Computed values

* beta-vanadyl sulfate, T = 300 K: r2SCAN+U κ-weighted median phonon group velocity for transport along the most conductive direction 2.7 km/s, median phonon lifetime (heat-carrying modes, κ$_{max}$ direction) 3.0 ps
* SrLa$_2$Rh (#194): r2SCAN mean atoms-in-molecules (AIM) charge on Sr 0.25 e, mean atoms-in-molecules (AIM) charge on La 0.86 e, mean atoms-in-molecules (AIM) charge on Rh -1.87 e
* IrF$_3$ (iridium trifluoride) (#167), substitutional vanadium impurity at the Ir site, growth conditions most conducive to defect formation: r2SCAN with HSE06 band edges (remark: further charges may be stable) formation energy for E$_F$ in the middle of the band gap 0.40 eV
* Cd$_2$BeO$_3$ (#36), substitutional vanadium impurity at the Cd site: r2SCAN with HSE06 band edges (remark: further charges may be stable) transition level ε(3+/2+) measured down from the CBM 0.83 eV
* MgBeSe$_2$ (#122): r2SCAN ordinary index of refraction n$_o$ (E ⊥ c) 2.226, refractive index for light polarized along the c axis 2.219
* MgCoNi (#74): r2SCAN + SOC magnetocrystalline anisotropy constant 0.82 MJ/m³, anisotropy energy E$_{ani}$ 0.10 meV per magnetic atom, magnetocrystalline anisotropy field μ₀H_A 3.4 T, magnetic hardness parameter κ 1.66, BH_max limit 75 kJ/m³
* RuIr2 (I4/mmm): r2SCAN main component V$_{zz}$ of the EFG tensor at Ir 1.95 ×10²¹ V/m², Ir quadrupolar asymmetry parameter η$_Q$ 0.00
* K$_2$NpI$_2$Cl$_4$ (#12): r2SCAN+rVV10 energy above the hull (EAH) 38 meV/atom
* LaYIn$_2$ (#47): r2SCAN AFM ordering temperature (T$_N$) 59 K
* NbV$_2$Se$_4$ (#12): r2SCAN (remark: With all its spins parallel, the crystal lies 76 meV per spin above this order in r2SCAN, which is far more than in the model. So its spins don't follow the model, and none of these values can be relied on) paramagnetic Curie temperature θ$_p$ 3.0 K
* YMn3Si2 (P6/mmm): r2SCAN + SOC m$_{orb}$(Y) for M ∥ c -0.001 μ_B, m$_{orb}$(Mn) for M ∥ c 0.012 μ_B, Y orbital moment for magnetization along [210] -0.003 μ_B, Mn orbital moment for magnetization along [210] 0.013 μ_B
* BaSrO$_2$ (#166), substitutional La impurity at the Ba site (LaBa), growth conditions most conducive to defect formation: r2SCAN with HSE06 band edges (remark: further charges may be stable) defect formation energy ΔH$_D$,q (q = +1, E$_F$ = E$_V$) -3.66 eV, defect formation energy ΔH$_D$,q (q = 0, E$_F$ = E$_V$) 0.33 eV
* Li4Pu3TiS8 (C2/m): r2SCAN Ti magnetic moment 0.88 μ_B
* P4/nmm HfSiS(001)/I$\bar{4}$3d Bi$_4$Si$_3$O$_{12}$(100) interface: r2SCAN+rVV10 interface dipole potential 0.27 eV
* BaIrSb (#198): r2SCAN+rVV10 Ir quadrupolar coupling magnitude 483 MHz, highest Ir NQR frequency 242 MHz
* BaAg$_2$SnSeS$_3$ (#1), Sn monovacancy (VSn): HSE06 (remark: further charges may be stable) transition level ε(-/2-) measured from the VBM 0.17 eV, transition level ε(-/2-) measured down from the CBM 1.04 eV